We ran HSE06 on B_O in monoclinic HfO2 (space group P2_1/c) (Wyckoff 4e, neighbour shell 3 × Hf + 1 × O, d_avg = 2.19 Å) (remark: an unsure finite-size correction; the host's gap may be too narrow) and found that its (3+/5+) level relative to the valence band maximum is 3.07 eV and its (3+/5+) level's depth below the conduction band minimum is 2.61 eV.